Compound	Space group	Case	Method	Remark	Result	experiment
AgHgAlGaO4	P3m1, #156	1 + 1 superlattice	SevenNet-l3i5 (machine-learned potential)	-	compression modulus 129 GPa	-
K4Sn2Ge2As2SbP	Cm	1 + 1 superlattice	SevenNet-l3i5 (machine-learned potential)	-	compression modulus 20 GPa	-
clausthalite (lead selenide)	-	-	DFT (PBEsol)	-	speed of sound (longitudinal, polycrystalline) 3.361 km/s; aggregate shear-wave velocity VS 1.906 km/s; θD from elastic constants 207.0 K	longitudinal speed of sound 3200 m/s, or 3.2 km/s (300 K, ultrasonic pulse-echo), transverse speed of sound 1.75 km/s (300 K, ultrasonic pulse-echo), Debye temperature 138 K (cubic, single crystal)
YSeS	Pmmn, #59	2 + 2 superlattice	r2SCAN meta-GGA	-	avg. NN distance (S) 2.381 Å	-
Hf4Co2NiPt	Pm, #6	1 + 1 superlattice	DFT (PBEsol)	-	DOS near EF (about ±0.4 eV) 0.718 states/eV per atom	-
Ce2AgAuGe2	P3m1, #156	1 + 1 superlattice	PET-OMat-S (machine-learned potential)	-	average volume per atom 23.0 Å^3/atom	-
CaIrPtSiGe	Pmm2, #25	1 + 1 superlattice	HSE12s	-	calculated band-gap energy 0.00 eV	-
Sn2Sb2O4ICl	Amm2, #38	-	DFT (PBEsol)	doubtful: it relaxed to a cell whose proportions differ from the given one's by over 8%	average volume per atom 19.2 Å^3/atom	-
V5Cr	Cmmm, #65	-	MACE-MPA-0 (machine-learned potential)	-	Hill shear modulus 50.07 GPa; isotropic Young's modulus in the Voigt–Reuss–Hill (VRH) scheme 139.1 GPa; Poisson's ratio (Hill) 0.389; speed of sound (longitudinal, polycrystalline) 6.467 km/s; aggregate shear-wave velocity VS 2.761 km/s; θD from elastic constants 395.9 K	-
KInAs	C2/m, #12	-	SevenNet-0 (machine-learned potential)	-	average volume per atom 32.7 Å^3/atom	-
Ti2ON	P-62m, #189	2 + 2 superlattice	SevenNet-l3i5 (machine-learned potential)	-	formation energy -2.00 eV/atom	-
MnVFeSi	F-43m, #216	1 + 1 superlattice	HSE06 hybrid DFT	not the ground state; doubtful	net magnetization 1.14 Bohr magnetons per atom	-
HfZrGe2	Pmc2_1, #26	2 + 2 superlattice	r2SCAN+D3(BJ)	-	average volume per atom 18.2 Å^3/atom	-
SrMgPH	P-6m2, #187	-	r2SCAN meta-GGA	doubtful: the cell's symmetry or starting geometry may have kept it from a lower structure	average volume per atom 18.5 Å^3/atom	-
ZrNi2Ge2	I4/mmm, #139	-	DFT (PBEsol)	-	formation energy -0.64 eV/atom	-
V2CGe	P63/mmc	-	r2SCAN meta-GGA	-	formation energy -0.57 eV/atom	-
Y10BC	P2_1/m, #11	2 + 2 superlattice	r2SCAN meta-GGA	-	DOS near EF (about ±0.4 eV) 1.304 states/eV per atom	-
Al3SbTe2	I4/mmm, #139	-	DFT (PBEsol)	-	formation energy -0.17 eV/atom	-
Sc2Hf4AsP	Amm2, #38	1 + 1 superlattice	SevenNet-l3i5 (machine-learned potential)	-	average volume per atom 20.2 Å^3/atom	-
Nb2ZrTiSi4	Pm	-	SevenNet-0 (machine-learned potential)	-	Hill shear modulus 57.16 GPa; isotropic Young's modulus in the Voigt–Reuss–Hill (VRH) scheme 151.8 GPa; highest Γ-point phonon frequency of the simulation cell 371.7 cm^-1; Poisson's ratio (Hill) 0.328; speed of sound (longitudinal, polycrystalline) 6.262 km/s; aggregate shear-wave velocity VS 3.170 km/s	-
PbSnSe2	-	sheet, two layers, turned 180°, Pb over Sn	r2SCAN meta-GGA	doubtful	vacuum work function 5.43 eV	-
MgZrCo4	F-43m	-	EAM (force field)	-	compression modulus 158 GPa	-
Sr2AlInSn3	C2/m	2 + 2 superlattice	DFT (PBEsol)	-	formation energy -0.42 eV/atom	-
TaNb2WGa2	P4mm, #99	1 + 1 superlattice	DFT (PBEsol)	doubtful: two programs disagree under PBEsol	extinction coefficient at 589 nm 2.853	-